## tetragonal Al5Co (P4/mmm)
EAM (force field) results
wavenumber of the lowest-lying optical phonon at the Brillouin zone centre (negative if imaginary): 85.49 cm^-1

## tetragonal Ti7C3N4 (I4mm)
PET-OMat-S (machine-learned potential) results
elastic stiffness c44: 163.8 GPa
Hill-averaged Poisson ratio: 0.224
polycrystalline longitudinal sound velocity: 9.735 km s⁻¹
transverse wave speed cT in a polycrystalline solid: 5.808 km s⁻¹
θD from elastic constants: 892.6 K

## HfSeS (P-3m1), +3% biaxial strain in the (0001) plane
PBE+D3(BJ) results
theoretical VBM–CBM gap: 0.6 eV

## hexagonal MoNbSe2Te2 (P-6m2), biaxially strained by -2% in the (0001) plane
rev-vdW-DF2 results
cell parameter a: 3.424 Å
c lattice constant: 13.49 Å
theoretical density: 7.297 g cm⁻³
average nearest-neighbor distance ⟨dNN⟩: 2.660 Å
minimum distance from Mo to its nearest neighbors: 2.718 Å
maximum first-shell bond length around molybdenum: 2.718 Å

## trigonal AlTlPAs (P3m1)
GGA-PBEsol results
wavenumber of the lowest-lying optical phonon at the Brillouin zone centre (negative if imaginary): 46.52 cm^-1

## orthorhombic Al2In2AsSb3 (Pmm2)
GGA-PBEsol results
formation energy: -0.1 eV per atom

## In2Ga3P5 (R3m), at 6 GPa
PET-OMAD-S (machine-learned potential) results
wavenumber of the lowest-lying optical phonon at the Brillouin zone centre (negative if imaginary): 34.89 cm^-1

## rocksalt tantalum carbide
GGA-PBE results
density of states at the Fermi energy: 0.321 states/eV per atom
mean magnitude of the group velocity on the Fermi surface: 9.660 10⁵ m/s